Calculated properties

Formula; Symmetry; Functional; Remark; Result
Mg4PdZn2; R-3m; DFT-PBEsol; without LO-TO splitting; top zone-centre optical mode 271 cm-1
Mg3CdSe4; P-43m; DFT-PBEsol; -; CBM effective mass 0.16 m0